First-principles data

HSE06-D3(BJ)//r2SCAN+rVV10 run on α-cristobalite SiO2(101) with 4.9 NH2 per nm², reaction Mo(CO)6 → Mo(CO)5* + CO, 1.63 nm² cell (remark: r2SCAN+rVV10 missed its lab check on barriers; the slab has a lower form; the surface is metastable, as it has a lower form) finished: activation barrier (from the adsorbed state) = 1.13 eV, transition-state energy (relative to the separated reactants) = 0.56 eV
transition-state theory on optB88-vdW//r2SCAN+rVV10 run on clean (111) surface of copper, tricarbonyl(trimethylenemethane)ruthenium adsorbed on a full inhibitor layer of HCOOH (bound by HCOOH → CHO2* + ½ H2; 6.7 per nm²), slab cell with a surface area of 1.48 nm² (remark: not checked against measurements; with estimated vibrations) finished: log10 of the rate constant of molecular desorption in s⁻¹ (150 °C) = 11.5, log10 of the rate constant of molecular desorption in s⁻¹ (250 °C) = 12.7
RPBE//r2SCAN+rVV10 run on O-terminated TiN(111) with 1 ML O on the sites of the next N layer and H on 1/3 of the O atoms, reaction Mo(PhEt)2 → Mo(PhEt)* + PhEt (Mo(PhEt)2 = bis(ethylbenzene)molybdenum), slab cell with a surface area of 1.62 nm² (remark: r2SCAN+rVV10 missed its lab check on barriers; from a constrained structure, not a true saddle; its electronic state is in doubt) finished: activation barrier (from the adsorbed state) = 3.85 eV, transition-state energy (relative to the separated reactants) = 4.16 eV
transition-state theory on optB88-vdW//r2SCAN+rVV10 run on clean (0001) surface of ruthenium, bis(cyclopentadienyl)dimethylhafnium adsorbed on a full inhibitor layer of 3-hexyne (bound by hexyne → C6H9* + ½ H2; 3.2 per nm²), cell footprint 1.57 nm², gas pressure set to 10 Pa (remark: not checked against measurements; with estimated vibrations) finished: log10 of the equilibrium fractional coverage by the intact molecule, ignoring reactions (250 °C) = -6.9
transition-state theory on ωB97M-V//r2SCAN+rVV10 run on a-HfO2 at 6.7 OH nm⁻² with surface-bound O-MoH(C5H5)2* from the Cp2MoH2 + O-H* step with H2 elimination, reaction MoH(C5H5)2* + H2 → MoH2(C5H5)* + CpH, cell footprint 1.19 nm², gas pressure set to 10 Pa (remark: not checked against measurements; a lower path may exist; one patch of a glass that a learned potential made; the reference surface relaxed to a lower form; with estimated vibrations) finished: log10 of the net rate per site in s⁻¹, ignoring competing reactions (150 °C) = -20.1, log10 of the net rate per site in s⁻¹, ignoring competing reactions (250 °C) = -15.5, log10 of the net rate per site in s⁻¹, ignoring competing reactions (350 °C) = -12.3, log10 of the net rate per site in s⁻¹, ignoring competing reactions (450 °C) = -10.0
r2SCAN+rVV10 run on Co(0001) with 1 ML of H in fcc hollow sites, reaction Ru(tmm)(CO)3 → Ru(tmm)(CO)2* + CO* (Ru(tmm)(CO)3 = tricarbonyl(trimethylenemethane)ruthenium), slab cell with a surface area of 0.84 nm² (remark: not checked against measurements) finished: reaction energy (from the separated reactants to the adsorbed products, with the surface annealed) = 0.46 eV
rev-vdW-DF2//r2SCAN+rVV10 run on clean (110) surface of tungsten, WF6 adsorbed on a full inhibitor layer of aniline (bound by aniline → C6H6N* + ½ H2; 2.7 per nm²), slab cell with a surface area of 1.48 nm² (remark: not checked against measurements; the adsorbed precursor is ionized, so this holds only at about one per cell) finished: molecular adsorption energy (negative if bound) = -0.99 eV
r2SCAN+rVV10 run on amorphous WO3 with 4.1 OH per nm² (a model of tungsten's native oxide), carrying the product of O-H* + Ru(cymene)(chd) → O-Ru(chd)(cymene·H)*, H2 adsorbed, slab cell with a surface area of 1.46 nm² (remark: one patch of a glass that a learned potential made) finished: shortest distance from the molecule's H to the surface's O = 2.66 Å, net Bader charge of the adsorbed molecule = 0.00 e